- FeV₂NbTi₂ (C2/m, #12): WC (remark: doubtful: it includes the strain energy of another functional's geometry) energy of mixing from Ti2V3Fe and Ti2Nb3Fe in the R-3m structure 24.57 meV/atom
- FeVNb₂Ti₂ (C2/m, #12): WC (remark: doubtful: it includes the strain energy of another functional's geometry) energy of mixing from Ti2V3Fe and Ti2Nb3Fe in the R-3m structure 24.90 meV/atom